Computed values

Rb$_{2}$I$_{3}$BrF$_{2}$ [I4mm, tetragonal] by r²SCAN+D3(BJ) (remark: doubtful: it includes the strain energy of another functional's geometry) -> formation energy -1.63 eV per atom
Ge$_{3}$Sn$_{2}$SiN$_{8}$ [Pm, monoclinic] by r²SCAN -> lattice constant a 8.160 Å, lattice constant b 3.163 Å, lattice constant c 8.190 Å, density 5.304 g/cm³, mean distance to the nearest neighbour 1.834 Å, β of the conventional cell 118.1 °
CaRb$_{2}$Se$_{2}$O$_{8}$ [R-3m, rhombohedral], -2.25% biaxial strain in the (0001) plane, other dimensions held by DSH -> theoretical band gap 8.66 eV
BiSn$_{2}$Pd$_{6}$Ni$_{3}$ [P3m1, trigonal] by SevenNet-l3i5 (machine-learned potential) -> formation energy -0.23 eV per atom
Co$_{2}$YGe$_{2}$ [I4/mmm, tetragonal] by PBEsol+U+SOC -> density of states within about 0.4 eV of the Fermi level 0.706 states/eV per atom
Mo$_{2}$La$_{2}$C$_{3}$ [C2/m, monoclinic] by SCAN (remark: doubtful: it includes the strain energy of another functional's geometry) -> formation energy -0.27 eV per atom
Ga2STe2 [C2/m], +3.6% shear strain between [001] and [010] by r²SCAN+D3(BJ) -> mean distance to the nearest neighbour 2.387 Å, shortest distance from Te to its first shell of neighbours 2.661 Å, longest distance from Te to its first shell of neighbours 2.694 Å
BeZnHg3Te5 [Pm] by evGW0@r²SCAN -> theoretical smallest direct gap 0.808 eV
MgPo [F-43m] by r²SCAN+SOC -> formation energy -0.65 eV per atom
VTaNb$_{3}$N$_{5}$ [Cm, monoclinic], +2% biaxial strain in the (001) plane, other dimensions held by PET-OMAD-S (machine-learned potential) -> energy relative to the unstrained cell 17.48 meV/atom, mean in-plane stress, positive in tension 13.12 GPa
InTlKF$_{7}$ [Imma, orthorhombic], Imm2 order with 0% unlike pairs by B1WC -> theoretical band gap 4.37 eV
InSc4N5 [I4/m], +1.5% biaxial strain in the (001) plane by optB88-vdW -> hole mass (harmonic mean over directions) 0.448 m_e
MgHf$_{2}$Si$_{2}$ [Immm, orthorhombic] by r²SCAN -> formation energy -0.58 eV per atom
Bi$_{2}$MgBa$_{2}$ [Cmc2$_{1}$, orthorhombic], -1.6% uniaxial strain along [010] by HSE -> theoretical smallest direct gap 0.942 eV
CrVN [P-31m, trigonal] by r²SCAN -> formation energy -0.66 eV per atom
HfHgN$_{2}$ [P3m1, trigonal] by r²SCAN -> mean electron effective mass 0.14 electron masses
LiCsTeBr$_{4}$Cl$_{2}$ [C2, monoclinic] by HSE -> theoretical band gap 3.42 eV
Ag$_{3}$Ru$_{4}$W [I4/mmm, tetragonal] by GGA-PBEsol -> bulk modulus 224 GPa
Sc4Ni6SiGe [P-3m1] by GGA-PBEsol -> density of states within about 0.4 eV of the Fermi level 0.617 states/eV per atom
Al$_{5}$As$_{2}$Sb$_{3}$ [R3m, rhombohedral] by GGA-PBEsol -> volume 26.7 Å³ per atom
AlZr$_{2}$O [P6$_{3}$/mmc, hexagonal] by GAM -> volume 16.1 Å³ per atom
iron disilicide [Cmce, orthorhombic], +3% biaxial strain in the (100) plane, other dimensions held by HSE (remark: doubtful: two programs disagree under PBEsol) -> mean electron effective mass 2.94 electron masses
Zn4HgO5 [I4/m] by GGA-PBEsol -> density 8.384 g/cm³, mean distance to the nearest neighbour 2.063 Å, lattice constant a 7.029 Å, mean distance from the Zn site to its 6 nearest neighbours 2.177 Å
RhCs$_{2}$F$_{6}$ [P-3m1, trigonal] by SevenNet-l3i5 (machine-learned potential) -> bulk modulus 16 GPa